Calculated properties

With r2SCAN+rVV10, we obtain for a V_{Ge}^{×} center in GeSb2Te4 in R3m, no. 160 (Ge-rich) a formation energy before geometry optimization of 0.73 eV and a variation of the total magnetic moment of 0.0 μB.

With r2SCAN meta-GGA, we obtain for a V_{O}^{×} center in AlTaO4 in C2/m, no. 12 (site 4i at 0.36 0 0.3, O-rich) a formation energy before geometry optimization of 6.59 eV and a variation of the total magnetic moment of 0.0 μB.

With r2SCAN meta-GGA, we obtain for a V_{Ga}^{×} center in Ti5Ga4 in P6_3/mcm, no. 193 (site 2b at 0 0 0, Ga-rich) a formation energy before geometry optimization of 1.28 eV and a variation of the total magnetic moment of -1.9 μB.

With r2SCAN meta-GGA, we obtain for a neutral Cd vacancy in Mg3CdO4 in Pmn21 (Cd-rich) a formation energy before geometry optimization of 6.28 eV and a variation of the total magnetic moment of 2 μB.

With r2SCAN meta-GGA, we obtain for a V_{Sr}^{×} center in Sr2ZrIrO6 in I4/m, no. 87 (Sr-rich) a formation energy before geometry optimization of 7.06 eV and a variation of the total magnetic moment of 2 μB.

With r2SCAN meta-GGA, we obtain for a V_{Se}^{×} center in wurtzite MnSe (Se-rich) a formation energy before geometry optimization of 4.83 eV and a variation of the total magnetic moment of 0.0 μB.

Calculations on a V_{Te}^{×} center in BiSb7Te12 in C2/m, no. 12 (site 8j at 0.03 0.38 0.35, Te-rich) with r2SCAN+rVV10 yield a formation energy before geometry optimization of 1.77 eV and a variation of the total magnetic moment of 0.0 μB.

With r2SCAN meta-GGA, we obtain for a neutral Ca vacancy in Ca2PO3N in Pnma (site 4c at 0.16 0.25 0.58, Ca-rich) a formation energy before geometry optimization of 8.70 eV and a variation of the total magnetic moment of 2 μB.

With r2SCAN meta-GGA, we obtain for a V_{Si}^{×} center in δ-Gd2Si2O7 in Pnma, no. 62 (site 4c at 0.18 0.25 0.62, Si-rich) a formation energy before geometry optimization of 15.87 eV and a variation of the total magnetic moment of 0.0 μB.

Calculations on a neutral Se vacancy in Zn4Se3S in P-43m (Se-rich) with r2SCAN meta-GGA yield a formation energy before geometry optimization of 4.56 eV and a variation of the total magnetic moment of 0.0 μB.

With r2SCAN meta-GGA, we obtain for a V_{O}^{×} center in BiTeO4 in C2, no. 5 (site 4c at 0.07 0.77 0.41, O-rich) a formation energy before geometry optimization of 3.28 eV and a variation of the total magnetic moment of 0.0 μB.

With r2SCAN+rVV10, we obtain for a V_{Cu}^{×} center in stannite-type Cu2CdSiTe4 (Cu-rich) a formation energy before geometry optimization of 0.33 eV.

Calculations on a V_{Ni}^{×} center in Ca2NiN2 in I4/mmm, no. 139 (Ni-rich) with r2SCAN meta-GGA yield a formation energy before geometry optimization of 3.68 eV.

Calculations on a V_{Ru}^{×} center in Ru3Sn7 in Im-3m, no. 229 (Ru-rich) with r2SCAN meta-GGA yield a formation energy before geometry optimization of 1.41 eV and a variation of the total magnetic moment of 0.0 μB.

With r2SCAN meta-GGA, we obtain for a V_{B}^{×} center in Sr6YRh(BO3)6 in R-3, no. 148 (B-rich) a formation energy before geometry optimization of 10.24 eV and a variation of the total magnetic moment of 1 μB.

Calculations on a V_{Ca}^{×} center in CaAs in P-62m, no. 189 (site 3f at 0.32 0 0, Ca-rich) with r2SCAN+rVV10 yield a formation energy before geometry optimization of 4.41 eV and a variation of the total magnetic moment of 0.0 μB.

With r2SCAN meta-GGA, we obtain for a V_{Mg}^{×} center in rocksalt MgO (Mg-rich) a formation energy before geometry optimization of 9.92 eV and a variation of the total magnetic moment of 2 μB.

Calculations on a neutral Ta vacancy in Ca3Ga3TaSi2O14 in P321 (Ta-rich) with r2SCAN meta-GGA yield a formation energy before geometry optimization of 19.11 eV and a variation of the total magnetic moment of 1 μB.

Calculations on a V_{Se}^{×} center in Mg2HgZn2Se5 in I-4m2, no. 119 (site 4f at 0 0.5 0.06, Se-rich) with r2SCAN+rVV10 yield a formation energy before geometry optimization of 3.79 eV and a variation of the total magnetic moment of 0.0 μB.

Calculations on a V_{Sc}^{×} center in Sc5Hf3N8 in R-3m, no. 166 (site 9d at 0.5 0 0.5, Sc-rich) with r2SCAN meta-GGA yield a formation energy before geometry optimization of 5.14 eV and a variation of the total magnetic moment of 0.0 μB.

With r2SCAN meta-GGA, we obtain for a neutral Ti vacancy in HfTi3Se in Pnma (site 4c at 0.42 0.25 0.72, Ti-rich) a formation energy before geometry optimization of 1.87 eV and a variation of the total magnetic moment of 1.7 μB.

With r2SCAN meta-GGA, we obtain for a V_{Ge}^{×} center in Sc4Ru7Ge6 in Im-3m, no. 229 (Ge-rich) a formation energy before geometry optimization of 3.22 eV.

Calculations on a V_{Ta}^{×} center in TaO2 in I4_1/a, no. 88 (Ta-rich) with r2SCAN meta-GGA yield a formation energy before geometry optimization of 7.04 eV.

Calculations on a V_{Pd}^{×} center in La6Pd13Zn4 in Im-3m, no. 229 (site 2a at 0 0 0, Pd-rich) with r2SCAN meta-GGA yield a formation energy before geometry optimization of 1.79 eV and a variation of the total magnetic moment of 0.0 μB.

With r2SCAN meta-GGA, we obtain for a V_{Ti}^{×} center in tetragonal perovskite BaTiO3 (Ti-rich) a formation energy before geometry optimization of 17.02 eV and a variation of the total magnetic moment of 2 μB.

Calculations on a V_{N}^{×} center in MgB9N in R-3m, no. 166 (N-rich) with r2SCAN meta-GGA yield a formation energy before geometry optimization of 6.48 eV.

Calculations on a V_{Sb}^{×} center in tetragonal double perovskite Sr2GaSbO6 (Sb-rich) with r2SCAN meta-GGA yield a formation energy before geometry optimization of 13.54 eV and a variation of the total magnetic moment of 1 μB.

Calculations on a neutral Zn vacancy in Mg2Co2AgZn5 in P4/mbm (site 2c at 0 0.5 0.5, Zn-rich) with r2SCAN meta-GGA (remark: ends as Co on Zn's site beside a vacancy of Co) yield a formation energy before geometry optimization of 1.44 eV and a variation of the total magnetic moment of 1.3 μB.

Calculations on a neutral Al vacancy in Ti3NiAl2O in Fd-3m (Al-rich) with r2SCAN meta-GGA yield a formation energy before geometry optimization of 3.48 eV and a variation of the total magnetic moment of 0.0 μB.

With r2SCAN meta-GGA, we obtain for a V_{Mg}^{×} center in CaMg3SiN4 in I4_1/a, no. 88 (site 16f at 0.02 0.09 0.06, Mg-rich) a formation energy before geometry optimization of 6.00 eV and a variation of the total magnetic moment of 2 μB.

With r2SCAN meta-GGA, we obtain for a v_{V}^{×} center in Ca5V3O12(O2) in P6_3/m, no. 176 (V-rich) (remark: Another defect let the crystal relax to a form that is 4 meV per atom lower, so the crystal may be unstable, though in a metal so small a gain may come from the sampling of k-points) a formation energy before geometry optimization of 16.95 eV and a variation of the total magnetic moment of -1 μB.

With r2SCAN meta-GGA, we obtain for a V_{Sc}^{×} center in Sc4MgGa5 in P4/mmm, no. 123 (site 2g at 0 0 0.4, Sc-rich) a formation energy before geometry optimization of 1.52 eV and a variation of the total magnetic moment of 0.2 μB.